| Crystal | Symmetry | Functional | Volume [Å³/atom] |
|---|---|---|---|
| AuGaTe2 | Ibam, orthorhombic | r2SCAN+D3(BJ) | 28.8 |